Computed values

formula & case & functional & remark & adsorption energy before reaction (negative if bound) [eV] & reaction energy (from the separated reactants to the product) [eV] \\
\hline
a-SiO$_2$ (4.1 OH/nm²) & etch step (*O)2Si(OH)2 + HF(g) → (*O)SiF(OH)2 + *OH (HF breaking the Si-O back bond; once the site has reacted with 1 H2O), Si center with Si-O distances of 1.61, 1.63, 1.63 and 1.63 Å before reaction, 1.63 Å bond cleaved, 1.45 nm² simulation cell & HSE06-D3(BJ)//r²SCAN+rVV10 with a ωB97M-V cluster correction & not checked against measurements; one patch of a glass that a learned potential made; one site of one small amorphous model; the surface is metastable, as it has a lower form & -0.57 & -0.36 \\
Si(100)(2×1)-H, one H atop each dimer atom & etch step (*Si)2SiF2 + H2O(g) → (*Si)SiF2(OH) + *SiH (H2O breaking the Si-Si back bond; once the site has reacted with 1 HF), 1.18 nm² slab cell & r²SCAN+rVV10 & not checked against measurements & -0.26 & -0.87 \\